Simulation summary

wurtzite AlN doped with 16.7% Sc on the cation sites, with the dopants aligned in continuous columns along the c axis (no external stress, supercell composition Al40Sc8N48) was studied in r2SCAN+rVV10, where its density equals 3.341 g/cm3, its effective polar optical phonon frequency in the plane normal to c equals 643 1/cm and its effective frequency of polar phonons polarised along c equals 544 1/cm.
Li-B co-doped wurtzite ZnO with 8.33% Li and 8.33% B on the cation sites (no applied stress, one SQS realization with cell contents Zn40Li4B4O48) was studied in r2SCAN+rVV10, where its density equals 5.330 g/cm3, its effective polar optical phonon frequency in the plane normal to c equals 377 1/cm and its effective frequency of polar phonons polarised along c equals 401 1/cm.
Within DFT (PBEsol), randomly located zirconium vacancy defects (V_Zr) in ZrAl (Cmcm, #63) (defect-to-lattice-site ratio 6.2:100, corresponding to 12% of the zirconium positions) (remark: many defects may have changed form on relaxing) is found to have a density of 4.74 g/cm3 and a (V − V_perfect)/V_perfect at equal number of lattice sites (uncertainty ≥ 0.5 pp) of -2.6 %.
P42/nmc-phase ZrO2 whose cation sites are 3.12% Ba and whose O sites are 1.56% vacant, the vacancies compensating the dopant (in-plane cell vectors of the polar phase's (001) plane scaled by 0% biaxial strain, own orientation of lowest energy, one special quasi-random Zr31BaO63 cell) was studied in r2SCAN+rVV10, where its density equals 6.027 g/cm3 and its effective IR-active phonon frequency equals 193 1/cm.
the amorphous phase of PdAl (from a melt-quench simulation) was studied in DFT (PBEsol) (remark: a learned potential made the glass), where its density equals 7.46 g/cm3 and its volume change from the P213 crystal with as many atoms (uncertain by 0.5 points or more) equals 4.2 %.
A random distribution of interstitial carbon in Co (P6_3/mmc, #194) (defect-to-lattice-site ratio 3.1:100, initial spin moments aligned parallel) was studied in DFT (PBEsol), where its density equals 9.35 g/cm3 and its (V − V_perfect)/V_perfect at equal number of lattice sites (uncertainty ≥ 0.5 pp) equals 1.9 %.
Within r2SCAN+rVV10, Ca-Sn co-doped wurtzite AlN with 8.33% Ca and 8.33% Sn on the cation sites (no applied stress, one SQS realization with cell contents Al40Ca4Sn4N48) is found to have a density of 3.682 g/cm3, an effective polar optical phonon frequency in the plane normal to c of 616 1/cm and an effective frequency of polar phonons polarised along c of 553 1/cm.
Within DFT (PBEsol), a random distribution of interstitial nitrogen in Al3Sc (Pm-3m, #221) (2.9 defects per 100 lattice sites) is found to have a density of 3.10 g/cm3 and a (V − V_perfect)/V_perfect at equal number of lattice sites (uncertainty ≥ 0.5 pp) of 0.6 %.
Within r2SCAN+rVV10, Pca2₁ HfO2 with 6.25% Y on cation sites, compensated by vacancies on 1.56% of O sites ((111)-oriented film at 0% biaxial strain, single Hf30Y2O63 special quasirandom structure) is found to have a density of 10.129 g/cm3 and an effective IR-active phonon frequency of 305 1/cm.
Within r2SCAN+rVV10, monoclinic (P21/c) ZrO2 with S on 6.25% of the anion sites (no external stress, supercell composition Zr32O60S4) is found to have a density of 5.833 g/cm3 and an effective IR-active phonon frequency of 325 1/cm.
HfO2, tetragonal, S.G. P42/nmc, 6.25% of cation sites occupied by Ti (in-plane cell vectors of the polar phase's (111) plane scaled by +3% biaxial strain, own orientation of lowest energy, one special quasi-random Hf30Ti2O64 cell) was studied in r2SCAN+rVV10 (remark: the tetragonal cell is distorted, and is tetragonal only on average), where its density equals 10.005 g/cm3 and its effective IR-active phonon frequency equals 228 1/cm.
Randomly distributed Si_Ti substitutional defects in TiSi2 (Fddd, #70) (defect-to-lattice-site ratio 2.9:100, corresponding to 9% of the titanium positions) was studied in DFT (PBEsol), where its density equals 4.09 g/cm3 and its (V − V_perfect)/V_perfect at equal number of lattice sites (uncertainty ≥ 0.5 pp) equals 0.5 %.
amorphous Ti47N33O20 (without spin) was studied in PBEsol on rescaled r2SCAN cells (remark: not checked against measurements; a learned potential made the glass), where its density equals 4.74 g/cm3.
Within rev-vdW-DF2, Nb2Cl10 in the solid state (molecular crystal, space group C2/m, Z = 3 in the primitive cell) is found to have a density of 2.849 g/cm3, a unit-cell length along the unique axis of 17.777 angstrom and a wavenumber of the lowest-lying optical phonon at the Brillouin zone center of 28 1/cm.
Within r2SCAN+rVV10, monoclinic ZrO2 (P21/c) with compensating vacancies on 3.12% of the O sites and 12.5 cat.% La successively filling adjacent cation planes perpendicular to the b axis of the polar phase (no external stress, supercell composition Zr28La4O62) is found to have a density of 5.873 g/cm3 and an effective IR-active phonon frequency of 315 1/cm.
Within r2SCAN+rVV10, P42/nmc-phase Hf0.5Zr0.5O2 whose cation sites are 12.5% Ga and whose O sites are 3.12% vacant, the vacancies compensating the dopant (in-plane cell vectors of the polar phase's (111) plane scaled by 0% biaxial strain, own orientation of lowest energy, one special quasi-random Hf14Zr14Ga4O62 cell) (remark: the tetragonal cell is distorted, and is tetragonal only on average) is found to have a density of 7.911 g/cm3 and an effective IR-active phonon frequency of 254 1/cm.
Within DFT (PBEsol), the amorphous phase of CuAl2 (from a melt-quench simulation) (remark: a learned potential made the glass) is found to have a density of 4.41 g/cm3 and a volume change from the I4/mcm crystal with as many atoms (uncertain by 0.5 points or more) of 1.9 %.
Within rev-vdW-DF2, solid W(C5H15N2Si)(NtBu)2Br (C5H15N2Si has SMILES CN(C)[N-][Si](C)(C)C) (molecular solid with P21/c symmetry, 4-formula-unit primitive cell, idealized ordered version of a disordered crystal) is found to have a density of 1.679 g/cm3 and a unit-cell length along the unique axis of 10.215 angstrom.
Pca2₁ HfO2 with an uncompensated oxygen-vacancy concentration of 3.12% of the O sublattice ((111) film, biaxial misfit strain +2%, Hf32O62 computational cell) was studied in r2SCAN+rVV10, where its density equals 10.311 g/cm3 and its effective IR-active phonon frequency equals 293 1/cm.
Within r2SCAN+rVV10, the monoclinic polymorph of Hf0.5Zr0.5O2 (space group P21/c) (in-plane cell vectors of the polar phase's (101) plane scaled by -2% biaxial strain, own orientation of lowest energy, one special quasi-random Hf16Zr16O64 cell) (remark: the monoclinic phase is strongly distorted) is found to have a density of 7.932 g/cm3 and an effective IR-active phonon frequency of 267 1/cm.
Within r2SCAN+rVV10, Pca2₁ HfO2 with 3.12% Ca on cation sites, compensated by vacancies on 1.56% of O sites ((111)-oriented film at +3% biaxial strain, single Hf31CaO63 special quasirandom structure) is found to have a density of 9.935 g/cm3 and an effective IR-active phonon frequency of 265 1/cm.
Within rev-vdW-DF2, Lu(C5H5)3 in the solid state (molecular crystal, space group P212121, 4 formula units per primitive cell, hypothetical packing copied from the Yb analogue) is found to have a density of 2.159 g/cm3, a min(a, b, c) of 7.853 angstrom, a second-shortest cell length of 8.154 angstrom, a longest unit-cell edge of 17.791 angstrom and a wavenumber of the lowest-lying optical phonon at the Brillouin zone center of 26 1/cm.
P42/nmc-phase ZrO2 whose cation sites are 3.12% Be and whose O sites are 1.56% vacant, the vacancies compensating the dopant (no applied stress, one SQS realization with cell contents Zr31BeO63) was studied in r2SCAN+rVV10, where its density equals 5.961 g/cm3.
Within DFT (PBEsol), randomly distributed Al_Ru substitutional defects in Ru2Al3 (I4/mmm, #139) (defect-to-lattice-site ratio 12.0:100, corresponding to 30% of the ruthenium positions) is found to have a density of 5.61 g/cm3 and a (V − V_perfect)/V_perfect at equal number of lattice sites (uncertainty ≥ 0.5 pp) of 4.8 %.
Pca2₁ ZrO2 with 6.25% La on cation sites, compensated by vacancies on 1.56% of O sites ((111)-oriented film at -1% biaxial strain, single Zr30La2O63 special quasirandom structure) was studied in r2SCAN+rVV10, where its density equals 6.100 g/cm3 and its effective IR-active phonon frequency equals 298 1/cm.
Within rev-vdW-DF2, Ta4Cl16F4 in the solid state (molecular solid, space group: I-4, formula units per primitive cell: 1) is found to have a density of 3.568 g/cm3, a lattice constant a of 12.574 Å, a lattice constant c of 8.048 Å and a wavenumber of the lowest-lying optical phonon at the Brillouin zone center of 27 1/cm.
Within rev-vdW-DF2, solid C9H27PSi3 (SMILES C[Si](C)(C)P([Si](C)(C)C)[Si](C)(C)C) (molecular crystal, space group P21/c, Z = 4 in the primitive cell) is found to have a density of 1.052 g/cm3, a unit-cell length along the unique axis of 14.851 angstrom and a wavenumber of the lowest-lying optical phonon at the Brillouin zone center of 20 1/cm.
Within r2SCAN+rVV10, Pca2₁ ZrO2 with 6.25% Mg on cation sites, compensated by vacancies on 3.12% of O sites ((111)-oriented film at 0% biaxial strain, single Zr30Mg2O62 special quasirandom structure) is found to have a density of 5.819 g/cm3 and an effective IR-active phonon frequency of 266 1/cm.
Within r2SCAN+rVV10, monoclinic (P21/c) Hf0.5Zr0.5O2 with B on 6.25% of the cation sites and compensating vacancies on 1.56% of the O sites (stress-free, one quasi-random Hf15Zr15B2O63 cell) is found to have a density of 7.602 g/cm3 and an effective IR-active phonon frequency of 356 1/cm.
Within r2SCAN+rVV10, wurtzite Al0.67Sc0.33N containing 8.33 at.% boron relative to total cations ((0001)-oriented film at -3% biaxial strain, single Al28Sc16B4N48 special quasirandom structure) is found to have a density of 3.466 g/cm3, an effective polar optical phonon frequency in the plane normal to c of 613 1/cm and an effective frequency of polar phonons polarised along c of 491 1/cm.
Within r2SCAN+rVV10, wurtzite AlN with Ca on 2.08% of the cation sites and O on 2.08% of the anion sites (stress-free, one quasi-random Al47CaN47O cell) is found to have a density of 3.273 g/cm3, an effective polar optical phonon frequency in the plane normal to c of 670 1/cm and an effective frequency of polar phonons polarised along c of 607 1/cm.
wurtzite Ga0.75Sc0.25N containing 8.33 at.% yttrium relative to total cations (no applied stress, one SQS realization with cell contents Ga32Sc12Y4N48) was studied in r2SCAN+rVV10, where its density equals 5.272 g/cm3, its effective polar optical phonon frequency in the plane normal to c equals 524 1/cm and its effective frequency of polar phonons polarised along c equals 441 1/cm.